DFT results

| crystal | symmetry | system | method | remark | principal ¹¹B hyperfine value (smallest in size) [MHz] | principal ¹¹B hyperfine value (middle in size) [MHz] | principal ¹¹B hyperfine value (largest in size) [MHz] | core-polarization part of the isotropic ¹¹B hyperfine coupling [MHz] |
|---|---|---|---|---|---|---|---|---|
| h-BN | P63/mmc | N on B's site next to a vacancy of B, at the measured lattice, charge -2, spin 1/2, about C1 symmetry, nucleus: B with 3 N at 1.43 to 1.47 Å, 2.46 Å from the atom with the most spin | HSE06 hybrid DFT | in a test radical the isotropic part was over 25% off the all-electron value | -0.66 | -2.39 | -2.91 | 0.07 |